Relaxed structures from a DFT study of W on Hf's site near the interface of amorphous HfO2 on monolayer WSe2

They can include metastable forms and reference structures, such as a clean host or a free molecule. Learned potentials proposed many of the starting structures, and made any amorphous part.

A periodic cell (H8Hf49O104Se32W17, charge +2), relaxed in HSE06+D3(BJ):
210
Lattice="13.1978 0 0 0 11.4296 0 0 0 20.1295" pbc="T T T"
Se 6.979 3.531 1.547
Se 8.648 6.419 1.541
Se 2.026 0.67 1.631
Se 5.317 0.705 1.619
Se 8.663 0.68 1.556
Se 11.961 0.682 1.595
Se 0.393 3.532 1.593
Se 3.656 3.51 1.619
Se 10.329 3.529 1.557
Se 2.023 6.404 1.613
Se 5.288 6.398 1.577
Se 11.963 6.394 1.577
Se 0.396 9.256 1.603
Se 3.648 9.296 1.628
Se 7.003 9.287 1.576
Se 10.318 9.268 1.578
W 5.342 2.614 3.247
W 8.658 2.592 3.191
W 11.94 2.585 3.246
W 0.375 5.437 3.25
W 3.663 5.431 3.241
W 10.298 5.443 3.197
W 6.993 5.45 3.178
W 5.331 8.329 3.207
W 8.652 8.318 3.205
W 11.942 8.293 3.239
W 7.012 11.185 3.226
W 10.3 11.168 3.233
W 2.018 2.574 3.274
W 2.033 8.307 3.27
W 0.384 11.15 3.276
W 3.682 11.171 3.29
Se 7.038 3.566 4.835
Se 5.348 6.408 4.819
Se 8.639 6.397 4.828
Se 2.026 0.676 4.938
Se 5.381 0.719 4.915
Se 8.656 0.709 4.873
Se 11.926 0.686 4.909
Se 0.364 3.546 4.913
Se 3.668 3.539 4.898
Se 10.276 3.555 4.865
Se 2.017 6.387 4.895
Se 11.914 6.388 4.891
Se 0.374 9.239 4.92
Se 3.704 9.245 4.912
Se 6.998 9.264 4.858
Se 10.286 9.255 4.883
H 5.935 6.611 7.008
H 2.876 5.876 7.123
O 5.432 3.426 7.256
H 8.439 7.032 7.302
H 0.437 0.315 7.57
O 1.012 2.09 7.77
O 11.031 2.449 7.81
O 3.538 6.153 7.767
O 0.229 10.835 7.82
O 6.164 6.301 7.895
Hf 5.982 1.718 8.019
O 8.355 7.687 8.004
O 3.127 9.604 8.181
O 4.046 0.863 8.348
O 7.927 1.251 8.402
O 13.17 5.041 8.499
Hf 12.723 3.167 8.574
O 1.11 7.731 8.583
Hf 5.028 4.701 8.723
O 11.893 8.606 8.88
O 5.933 11.085 8.938
O 10.669 6.37 8.972
Hf 2.424 1.936 9.101
O 3.201 3.856 9.195
Hf 3.069 7.574 9.188
Hf 0.467 9.582 9.236
Hf 9.927 1.955 9.298
Hf 9.946 8.223 9.294
W 4.116 10.543 9.334
Hf 12.693 6.677 9.493
Hf 6.842 7.373 9.542
O 4.982 8.821 9.518
O 8.809 3.665 9.577
O 5.839 2.833 9.654
O 9.831 11.117 9.697
O 8.07 9.141 9.859
Hf 7.803 11.178 9.87
O 2.288 11.428 9.876
O 4.506 6.394 10.072
O 0.824 2.821 10.216
O 6.599 5.318 10.194
O 11.642 1.285 10.32
O 11.351 3.626 10.27
Hf 9.94 5.126 10.55
O 1.971 6.259 10.606
O 2.238 9.087 10.578
O 8.781 6.981 10.665
O 8.39 1.39 11.038
Hf 7.308 3.311 11.005
O 13.001 10.585 10.964
O 3.193 2.213 11.141
Hf 2.315 4.269 11.076
O 13.18 7.975 11.107
O 10.484 8.93 11.209
O 4.358 10.782 11.234
O 11.579 6.081 11.311
Hf 11.069 11.079 11.394
O 6.457 7.802 11.609
O 7.079 10.471 11.684
Hf 12.576 2.583 11.798
Hf 5.296 6.05 11.932
Hf 1.642 10.983 11.871
O 8.846 4.353 12.073
Hf 1.769 7.723 12.124
Hf 8.464 8.721 12.093
O 6.298 1.877 12.254
O 0.803 4.203 12.347
O 3.783 4.747 12.311
Hf 4.388 1.333 12.431
O 3.853 7.846 12.427
O 6.334 4.396 12.544
Hf 11.715 7.631 12.636
Hf 5.326 9.35 12.608
O 0.746 1.23 12.651
O 11.261 1.191 12.78
O 9.379 10.639 12.875
Hf 7.633 0.51 13.121
O 1.377 9.458 13.156
O 2.955 0.176 13.288
O 11.721 3.676 13.292
O 0.449 6.977 13.476
O 9.762 8.056 13.529
O 5.569 11.286 13.579
O 8.558 2.25 13.743
O 7.164 8.94 13.703
O 11.954 9.455 13.686
Hf 7.875 4.23 13.93
O 3.689 2.506 13.956
O 5.271 6.326 14.046
Hf 13.156 5.005 14.101
O 7.998 6.229 14.131
O 11.415 6.184 14.103
Hf 10.514 2.376 14.277
Hf 4.322 4.372 14.441
Hf 1.867 1.541 14.465
O 2.753 5.61 14.572
O 4.843 8.996 14.615
O 0.639 3.088 14.802
Hf 10.293 9.997 14.809
O 6.274 3.9 15.086
O 9.612 4.245 15.133
Hf 6.658 7.56 15.122
Hf 0.366 9.388 15.112
O 7.635 11.4 15.098
Hf 9.761 6.486 15.193
O 10.202 0.623 15.286
Hf 3.533 7.303 15.263
O 1.25 11.257 15.427
Hf 5.609 10.76 15.56
O 2.154 8.651 15.752
O 10.235 8.329 15.993
O 11.961 10.337 16.011
O 11.477 2.579 16.113
O 13.121 5.154 16.099
O 5.215 7.085 16.412
O 2.274 2.099 16.452
O 4.239 3.973 16.504
O 7.979 6.907 16.475
O 6.638 9.381 16.613
O 6.059 1.161 16.654
O 13.057 7.951 16.683
O 4.014 11.107 16.808
Hf 8.276 0.782 16.944
O 8.13 2.859 16.87
Hf 0.222 3.212 16.892
Hf 11.384 0.568 17.137
Hf 6.202 3.394 17.076
O 10.192 5.811 17.094
O 2.967 6.596 17.068
O 9.569 10.6 17.113
Hf 10.094 3.719 17.296
Hf 1.933 0.168 17.405
O 0.069 1.19 17.582
Hf 12.402 6.157 17.835
Hf 1.699 8.021 17.812
Hf 10.609 8.932 17.908
O 9.945 1.665 17.992
O 6.444 5.15 18.04
Hf 3.201 3.136 18.071
O 11.912 4.121 18.141
Hf 4.713 6.482 18.243
O 1.41 3.786 18.335
O 1.355 9.962 18.262
Hf 5.065 0.533 18.43
Hf 8.11 6.417 18.357
O 7.286 0.05 18.542
Hf 6.992 9.442 18.594
O 5.213 2.6 18.655
O 8.798 8.388 18.697
O 11.68 10.54 18.703
O 3.099 1.16 18.772
O 0.795 6.639 18.847
O 8.981 4.576 18.941
O 11.3 7.425 18.875
O 6.422 7.489 18.928
O 3.602 8.09 18.934
H 12.617 10.384 18.907
O 3.611 4.971 19.141
H 4.086 8.919 19.177
O 5.209 10.119 19.183
H 2.696 5.285 19.255
H 8.499 3.998 19.541

A periodic cell (H8Hf49O104Se32W17, charge +2), relaxed in HSE06+D3(BJ):
210
Lattice="13.1978 0 0 0 11.4296 0 0 0 20.1295" pbc="T T T"
Se 2.049 0.599 1.638
Se 5.341 0.639 1.63
Se 8.681 0.606 1.57
Se 11.979 0.61 1.603
Se 3.68 3.449 1.632
Se 0.415 3.462 1.605
Se 7.003 3.464 1.569
Se 10.346 3.459 1.569
Se 2.054 6.329 1.625
Se 5.32 6.324 1.599
Se 8.666 6.348 1.562
Se 11.99 6.313 1.602
Se 0.414 9.185 1.608
Se 3.68 9.222 1.639
Se 7.023 9.213 1.59
Se 10.335 9.196 1.589
W 8.682 2.517 3.207
W 7.018 5.378 3.207
W 10.319 5.369 3.215
W 8.673 8.248 3.224
W 11.963 8.223 3.248
W 5.358 8.252 3.226
W 7.03 11.115 3.242
W 10.32 11.094 3.246
W 2.041 2.502 3.282
W 5.363 2.542 3.262
W 11.961 2.514 3.255
W 0.406 5.366 3.264
W 3.687 5.366 3.264
W 2.052 8.233 3.27
W 0.407 11.079 3.281
W 3.706 11.103 3.297
Se 2.047 0.604 4.946
Se 5.397 0.648 4.931
Se 8.678 0.634 4.889
Se 11.95 0.615 4.917
Se 0.389 3.473 4.922
Se 3.686 3.466 4.911
Se 7.062 3.482 4.854
Se 10.301 3.48 4.88
Se 2.039 6.327 4.908
Se 5.373 6.333 4.85
Se 8.666 6.327 4.851
Se 11.942 6.318 4.903
Se 0.398 9.167 4.925
Se 3.72 9.171 4.909
Se 7.02 9.195 4.876
Se 10.312 9.184 4.897
H 5.542 6.953 7.049
O 5.47 3.543 7.31
H 8.453 6.861 7.329
H 0.391 0.253 7.546
H 2.396 5.42 7.575
O 3.243 5.859 7.709
O 0.984 2.069 7.811
O 0.232 10.764 7.789
O 11.033 2.453 7.867
O 5.449 6.883 8.015
O 8.326 7.519 8.024
O 3.482 9.582 7.99
Hf 5.982 1.807 8.084
O 4.077 0.918 8.381
O 0.004 5.037 8.409
O 7.914 1.312 8.456
O 1.203 7.721 8.509
Hf 12.725 3.178 8.607
Hf 4.867 4.782 8.716
O 11.931 8.554 8.848
Hf 3.206 7.624 8.861
O 10.705 6.324 8.985
O 5.941 11.151 9.025
Hf 2.402 1.886 9.123
O 3.22 3.744 9.323
Hf 9.995 8.167 9.283
Hf 0.496 9.572 9.264
W 4.157 10.539 9.34
Hf 9.973 1.997 9.396
Hf 12.801 6.651 9.497
Hf 6.819 7.53 9.52
O 8.815 3.731 9.601
O 5.81 2.906 9.715
O 5.078 8.878 9.71
O 2.28 11.294 9.688
O 8.128 9.183 9.784
O 9.879 11.225 9.782
Hf 7.856 11.221 9.889
O 6.399 5.546 10.017
O 3.994 6.275 10.185
O 0.833 2.888 10.263
O 11.374 3.674 10.315
O 2.426 8.959 10.319
O 11.691 1.345 10.395
Hf 9.973 5.17 10.588
O 1.425 6.135 10.717
O 8.819 7.014 10.71
O 13.152 10.742 10.922
Hf 7.331 3.311 11
O 13.182 8.183 11.033
O 8.381 1.447 11.075
Hf 2.228 4.373 11.092
O 3.019 1.824 11.192
O 10.498 8.968 11.163
O 11.642 6.157 11.308
O 4.243 10.8 11.29
Hf 11.182 11.088 11.467
O 6.448 7.796 11.593
O 7.087 10.486 11.664
Hf 1.799 11.296 11.79
Hf 12.592 2.659 11.881
Hf 5.183 6.091 11.88
Hf 1.776 7.803 11.957
O 8.893 4.338 12.092
Hf 8.484 8.732 12.093
O 6.32 1.944 12.306
O 3.755 4.685 12.337
O 6.39 4.519 12.409
O 3.824 7.851 12.425
Hf 4.428 1.359 12.511
O 0.867 4.14 12.505
Hf 11.741 7.698 12.607
Hf 5.302 9.359 12.565
O 0.749 1.301 12.749
O 11.27 1.247 12.824
O 9.375 10.663 12.873
O 1.496 9.632 12.957
Hf 7.658 0.528 13.132
O 2.999 0.261 13.412
O 11.77 3.743 13.388
O 0.484 7.144 13.421
O 11.935 9.655 13.447
O 9.794 8.089 13.502
O 5.595 11.302 13.559
O 7.119 8.927 13.683
O 8.538 2.27 13.778
Hf 7.848 4.268 13.894
O 3.725 2.587 13.986
O 5.212 6.326 13.994
O 8.004 6.26 14.098
O 11.481 6.266 14.124
Hf 0.038 5.114 14.218
Hf 10.502 2.439 14.3
Hf 1.921 1.681 14.52
Hf 4.269 4.463 14.492
O 2.634 5.666 14.574
O 4.743 9.032 14.58
Hf 0.467 9.689 14.752
Hf 10.289 10.039 14.813
O 0.684 3.209 14.941
O 6.232 3.924 15.039
O 9.585 4.275 15.113
Hf 6.616 7.549 15.1
O 7.662 11.332 15.085
Hf 9.773 6.494 15.182
Hf 3.39 7.38 15.24
O 10.158 0.668 15.302
O 1.335 11.351 15.403
Hf 5.601 10.748 15.541
O 1.797 8.565 15.714
O 12.057 10.41 15.812
O 10.26 8.335 15.945
O 11.466 2.597 16.126
O 13.053 5.234 16.24
O 5.107 7.064 16.331
O 7.955 6.907 16.431
O 2.357 2.104 16.497
O 4.219 4.051 16.542
O 6.059 1.131 16.612
O 6.589 9.33 16.571
O 8.127 2.818 16.847
O 4.01 11.07 16.813
Hf 8.326 0.737 16.903
Hf 0.174 3.255 16.979
Hf 6.202 3.402 17.041
O 2.857 6.69 17.048
O 9.703 10.537 17.049
Hf 11.406 0.531 17.113
O 10.128 5.786 17.105
O 12.663 7.952 17.22
Hf 10.046 3.686 17.312
Hf 1.965 0.177 17.431
O 0.093 1.186 17.554
Hf 1.524 8.004 17.87
Hf 10.774 8.79 17.888
O 9.956 1.615 17.978
O 6.448 5.153 17.974
Hf 3.214 3.142 18.114
Hf 12.295 6.089 18.138
O 11.839 4.032 18.239
Hf 4.679 6.497 18.19
Hf 8.156 6.423 18.32
O 1.367 9.969 18.291
Hf 5.092 0.513 18.41
O 1.405 3.747 18.411
O 7.325 11.424 18.476
O 5.235 2.592 18.622
O 8.782 8.388 18.602
Hf 6.989 9.395 18.557
O 11.777 10.467 18.618
O 3.129 1.144 18.796
H 12.728 10.343 18.796
O 8.941 4.538 18.945
O 6.393 7.462 18.884
O 3.539 8.073 18.921
O 0.789 6.584 19.001
O 3.602 5.005 19.135
O 11.003 7.232 19.088
H 4.004 8.894 19.196
O 5.225 10.123 19.185
H 2.693 5.32 19.298
H 8.427 3.985 19.543

A periodic cell (H8Hf49O104Se32W17, charge +1, net moment 1 μB), relaxed in HSE06+D3(BJ):
210
Lattice="13.1978 0 0 0 11.4296 0 0 0 20.1295" pbc="T T T"
Se 8.653 6.422 1.548
Se 2.03 0.675 1.634
Se 5.322 0.708 1.622
Se 8.668 0.685 1.56
Se 11.966 0.687 1.599
Se 0.398 3.537 1.597
Se 3.662 3.516 1.621
Se 6.984 3.536 1.553
Se 10.333 3.533 1.563
Se 2.029 6.41 1.615
Se 5.294 6.402 1.581
Se 11.967 6.398 1.582
Se 0.401 9.261 1.608
Se 3.654 9.299 1.63
Se 7.01 9.288 1.581
Se 10.322 9.272 1.583
W 8.662 2.597 3.197
W 11.945 2.59 3.25
W 3.667 5.435 3.245
W 10.303 5.447 3.204
W 6.998 5.454 3.184
W 5.336 8.334 3.212
W 8.657 8.322 3.212
W 11.947 8.298 3.244
W 7.017 11.188 3.229
W 10.304 11.172 3.239
W 2.024 2.579 3.277
W 5.346 2.618 3.25
W 0.382 5.443 3.253
W 2.04 8.312 3.274
W 0.389 11.155 3.28
W 3.686 11.175 3.292
Se 7.039 3.57 4.843
Se 5.35 6.412 4.823
Se 8.643 6.401 4.836
Se 2.031 0.681 4.942
Se 5.385 0.721 4.915
Se 8.66 0.713 4.879
Se 11.931 0.692 4.914
Se 3.674 3.543 4.903
Se 0.371 3.551 4.916
Se 10.281 3.559 4.872
Se 2.023 6.392 4.9
Se 11.921 6.393 4.897
Se 0.38 9.243 4.924
Se 3.71 9.251 4.919
Se 7.002 9.269 4.864
Se 10.292 9.26 4.889
H 5.91 6.577 7.011
H 2.831 5.795 7.202
O 5.428 3.441 7.269
H 8.402 7.042 7.334
H 0.406 0.342 7.553
O 0.987 2.118 7.772
O 11.008 2.471 7.822
O 3.535 6.13 7.765
O 0.167 10.86 7.767
O 6.175 6.269 7.888
Hf 5.996 1.731 8.046
O 8.322 7.724 8.009
O 4.024 0.897 8.298
O 2.933 9.521 8.262
O 7.954 1.293 8.412
O 13.12 5.057 8.504
Hf 12.697 3.184 8.6
O 1.084 7.708 8.592
Hf 5.022 4.704 8.744
O 11.903 8.631 8.899
O 10.641 6.397 8.973
O 5.953 11.188 8.979
Hf 2.405 1.937 9.097
O 3.187 3.86 9.203
Hf 3.073 7.599 9.157
Hf 0.571 9.624 9.172
Hf 9.919 1.982 9.327
Hf 9.938 8.25 9.298
O 4.994 8.775 9.309
W 4.077 10.594 9.29
Hf 12.673 6.715 9.502
Hf 6.736 7.464 9.504
O 8.78 3.688 9.588
O 5.822 2.847 9.674
O 9.835 11.15 9.71
O 2.213 0.003 9.857
O 8.054 9.175 9.853
Hf 7.79 11.207 9.885
O 4.512 6.43 10.073
O 0.814 2.848 10.227
O 6.572 5.331 10.225
O 11.672 1.297 10.316
O 11.309 3.627 10.292
Hf 9.899 5.163 10.547
O 1.967 6.242 10.628
O 8.781 7.021 10.695
O 2.209 9.069 10.652
O 13.016 10.56 10.937
Hf 7.286 3.33 11.02
O 8.38 1.418 11.059
O 3.187 2.196 11.13
Hf 2.306 4.271 11.081
O 13.164 7.937 11.149
O 10.481 8.949 11.211
O 11.541 6.077 11.326
O 4.342 10.765 11.253
Hf 11.097 11.073 11.369
O 6.423 7.843 11.588
O 7.082 10.485 11.701
Hf 12.578 2.58 11.806
Hf 5.299 6.065 11.925
Hf 1.65 10.938 11.867
O 8.825 4.366 12.083
Hf 1.765 7.694 12.135
Hf 8.456 8.729 12.081
O 6.285 1.881 12.271
O 3.791 4.752 12.3
Hf 4.381 1.288 12.399
O 0.802 4.198 12.371
O 3.851 7.836 12.463
O 0.747 1.217 12.648
O 6.311 4.397 12.583
Hf 11.711 7.619 12.64
Hf 5.306 9.365 12.611
O 11.263 1.18 12.783
O 9.381 10.648 12.881
Hf 7.632 0.516 13.127
O 1.363 9.439 13.187
O 2.948 0.157 13.302
O 11.714 3.666 13.307
O 0.44 6.968 13.515
O 9.758 8.065 13.53
O 5.574 11.288 13.597
O 7.159 8.934 13.702
O 11.952 9.457 13.689
O 8.566 2.251 13.757
O 3.685 2.492 13.935
Hf 7.886 4.231 13.937
Hf 13.146 4.996 14.112
O 8.005 6.23 14.129
O 11.405 6.173 14.114
O 5.286 6.33 14.056
Hf 10.519 2.357 14.282
Hf 4.357 4.348 14.406
Hf 1.869 1.532 14.45
O 2.787 5.582 14.581
O 4.839 8.999 14.635
O 0.637 3.08 14.813
Hf 10.292 9.989 14.781
O 6.294 3.891 15.102
Hf 6.66 7.559 15.115
Hf 0.367 9.384 15.11
O 7.646 11.395 15.108
O 9.614 4.24 15.153
Hf 9.758 6.489 15.195
O 10.197 0.61 15.31
Hf 3.544 7.284 15.262
O 1.245 11.245 15.433
Hf 5.619 10.753 15.565
O 2.134 8.613 15.761
O 10.212 8.336 15.983
O 11.946 10.316 16.027
O 11.482 2.568 16.119
O 13.124 5.151 16.115
O 2.277 2.085 16.45
O 5.222 7.093 16.422
O 4.253 3.948 16.492
O 7.975 6.89 16.472
O 6.662 9.38 16.617
O 6.066 1.151 16.664
O 13.021 7.957 16.727
O 4.019 11.095 16.816
O 8.137 2.849 16.891
Hf 0.228 3.202 16.893
Hf 8.288 0.774 16.953
Hf 6.209 3.39 17.088
O 10.195 5.816 17.105
O 2.979 6.587 17.078
Hf 11.387 0.558 17.153
O 9.577 10.604 17.188
Hf 10.098 3.713 17.296
Hf 1.941 0.161 17.403
O 0.076 1.181 17.591
Hf 1.705 8.007 17.816
Hf 12.401 6.146 17.857
Hf 10.667 8.925 17.881
O 9.96 1.67 18.008
Hf 3.213 3.127 18.056
O 6.451 5.146 18.052
O 11.914 4.111 18.151
Hf 4.731 6.484 18.247
O 1.422 3.777 18.334
O 1.371 9.952 18.269
Hf 5.075 0.521 18.434
Hf 8.134 6.42 18.352
O 7.29 0.056 18.559
Hf 7.031 9.441 18.587
O 5.216 2.591 18.664
O 8.829 8.377 18.68
O 11.723 10.528 18.713
O 3.105 1.152 18.773
O 8.992 4.575 18.948
O 0.806 6.625 18.858
O 11.301 7.418 18.897
O 6.444 7.493 18.932
O 3.609 8.086 18.945
H 12.667 10.375 18.889
O 3.625 4.963 19.135
H 2.708 5.275 19.234
H 4.101 8.916 19.173
O 5.233 10.106 19.182
H 8.494 3.995 19.533

A periodic cell (H8Hf49O104Se32W17, charge +1, net moment 1 μB), relaxed in HSE06+D3(BJ):
210
Lattice="13.1978 0 0 0 11.4296 0 0 0 20.1295" pbc="T T T"
Se 8.659 0.675 1.549
Se 6.973 3.527 1.541
Se 8.644 6.416 1.535
Se 2.019 0.666 1.63
Se 5.312 0.699 1.613
Se 11.958 0.68 1.595
Se 0.388 3.53 1.59
Se 3.65 3.505 1.616
Se 10.326 3.524 1.55
Se 2.02 6.402 1.611
Se 5.284 6.396 1.572
Se 11.96 6.391 1.571
Se 0.391 9.254 1.602
Se 3.642 9.292 1.626
Se 6.996 9.28 1.57
Se 10.312 9.264 1.573
W 5.338 2.608 3.242
W 8.653 2.59 3.183
W 11.936 2.583 3.243
W 0.372 5.436 3.246
W 3.66 5.428 3.238
W 6.988 5.447 3.171
W 10.295 5.439 3.189
W 5.325 8.325 3.205
W 8.646 8.315 3.201
W 11.936 8.29 3.235
W 7.007 11.179 3.219
W 10.295 11.164 3.229
W 2.013 2.571 3.272
W 2.029 8.303 3.269
W 0.38 11.146 3.276
W 3.677 11.167 3.285
Se 7.032 3.564 4.829
Se 5.343 6.404 4.816
Se 8.635 6.391 4.82
Se 2.023 0.673 4.936
Se 5.378 0.711 4.906
Se 8.649 0.706 4.866
Se 11.92 0.684 4.908
Se 0.361 3.545 4.91
Se 3.666 3.534 4.895
Se 10.269 3.553 4.859
Se 2.015 6.383 4.896
Se 11.909 6.384 4.887
Se 0.368 9.233 4.919
Se 3.699 9.243 4.911
Se 6.993 9.26 4.855
Se 10.28 9.252 4.879
H 6.037 6.503 7.006
O 5.434 3.377 7.224
H 2.918 5.906 7.164
H 8.585 7.025 7.274
H 0.414 0.276 7.595
O 0.89 2.058 7.736
O 10.97 2.513 7.799
O 3.622 6.185 7.761
O 0.328 10.769 7.818
O 6.309 6.132 7.855
Hf 6.011 1.712 8.037
O 8.476 7.688 7.966
O 4.015 0.976 8.258
O 3.408 9.467 8.254
O 7.968 1.259 8.4
O 13.173 5.056 8.42
Hf 12.672 3.2 8.573
O 1.189 7.757 8.6
Hf 5.021 4.666 8.683
O 11.941 8.551 8.893
Hf 2.333 1.967 9.037
O 3.149 3.782 9.022
O 10.734 6.322 9.034
O 5.934 11.152 9.014
Hf 9.905 1.964 9.295
Hf 3.133 7.462 9.31
Hf 10.014 8.169 9.33
Hf 0.467 9.552 9.289
W 4.001 10.745 9.277
Hf 12.814 6.637 9.549
Hf 6.933 7.339 9.483
O 5.11 8.092 9.495
O 5.871 2.873 9.646
O 8.819 3.699 9.618
O 9.848 11.166 9.693
O 2.236 0.054 9.896
O 8.127 9.132 9.856
Hf 7.803 11.159 9.87
O 0.845 2.896 10.187
O 6.483 5.413 10.194
O 11.675 1.327 10.266
O 11.402 3.664 10.29
O 4.01 5.777 10.266
Hf 10.002 5.129 10.617
O 1.661 6.257 10.625
O 2.198 9.099 10.614
O 8.866 6.967 10.725
O 8.373 1.395 11.045
Hf 7.322 3.317 11.023
Hf 2.448 4.325 11.009
O 13.002 10.63 10.988
O 3.252 2.243 11.095
O 13.139 8.07 11.158
O 10.503 8.963 11.228
O 4.367 10.772 11.238
O 11.653 6.079 11.372
Hf 11.077 11.13 11.37
O 6.513 7.764 11.667
O 7.097 10.453 11.681
Hf 12.652 2.631 11.788
Hf 5.245 6.044 11.897
Hf 1.654 10.969 11.893
O 8.878 4.317 12.114
Hf 1.719 7.743 12.139
Hf 8.468 8.715 12.093
O 6.303 1.898 12.274
O 0.904 4.206 12.348
O 3.856 7.791 12.271
Hf 4.39 1.329 12.415
O 6.367 4.432 12.518
O 3.777 4.67 12.456
Hf 5.337 9.346 12.54
O 0.77 1.245 12.657
O 11.269 1.256 12.722
Hf 11.707 7.656 12.662
O 9.39 10.66 12.883
Hf 7.64 0.508 13.122
O 1.395 9.461 13.202
O 2.961 0.178 13.299
O 11.779 3.702 13.295
O 0.436 7.033 13.533
O 9.763 8.065 13.544
O 5.588 11.28 13.558
O 7.184 8.974 13.73
O 11.96 9.47 13.738
O 8.568 2.24 13.773
Hf 7.853 4.215 13.94
O 3.709 2.465 14.001
Hf 0.019 5.019 14.089
O 7.99 6.216 14.12
O 11.424 6.187 14.127
O 5.225 6.313 14.05
Hf 10.539 2.398 14.245
Hf 1.879 1.54 14.471
Hf 4.264 4.374 14.461
O 4.812 8.981 14.55
O 2.686 5.636 14.609
O 0.67 3.102 14.817
Hf 10.277 9.989 14.811
O 6.229 3.891 15.076
O 9.611 4.25 15.138
Hf 6.634 7.545 15.069
Hf 0.36 9.369 15.147
O 7.64 11.42 15.103
O 10.321 0.613 15.215
Hf 9.754 6.483 15.181
Hf 3.513 7.306 15.29
O 1.22 11.259 15.438
Hf 5.593 10.753 15.525
O 2.168 8.676 15.802
O 10.228 8.312 15.998
O 11.478 2.596 16.105
O 13.124 5.155 16.102
O 11.944 10.257 16.113
O 7.949 6.925 16.447
O 5.207 7.113 16.415
O 2.268 2.096 16.477
O 6.039 1.152 16.645
O 4.211 3.991 16.55
O 6.607 9.394 16.599
O 13.09 7.916 16.691
O 3.997 11.1 16.789
O 8.104 2.868 16.865
Hf 0.219 3.223 16.892
Hf 8.242 0.788 16.953
O 9.545 10.616 17.044
Hf 11.38 0.583 17.099
Hf 6.174 3.392 17.07
O 10.137 5.823 17.114
O 2.964 6.591 17.094
Hf 10.079 3.723 17.28
Hf 1.916 0.16 17.407
O 0.056 1.191 17.584
Hf 12.403 6.17 17.83
Hf 1.707 8.019 17.847
Hf 10.619 8.968 17.882
O 9.927 1.664 17.959
O 6.45 5.147 18.025
Hf 3.186 3.127 18.099
O 11.893 4.136 18.133
Hf 4.725 6.468 18.236
Hf 8.133 6.42 18.315
O 1.355 9.959 18.288
Hf 5.048 0.517 18.412
O 1.395 3.781 18.358
O 7.274 0.046 18.546
Hf 6.981 9.428 18.565
O 5.207 2.582 18.658
O 8.8 8.404 18.665
O 11.594 10.608 18.743
O 3.091 1.139 18.781
O 8.972 4.57 18.94
O 0.784 6.633 18.869
O 6.432 7.482 18.92
O 11.309 7.464 18.852
O 3.612 8.07 18.962
H 12.518 10.473 19
O 3.613 4.969 19.16
H 4.1 8.902 19.188
O 5.202 10.109 19.177
H 2.701 5.291 19.27
H 8.459 3.996 19.518
